Simulation summary

melt-quenched amorphous Ge5Sb32Se63 by r²SCAN+rVV10 (remark: a learned potential made the glass; this method failed its lab check; its conductivities tend to be low) => Allen-Feldman thermal conductivity at 300 K 0.166 W/(m K), thermal diffusivity at 300 K 0.126 mm²/s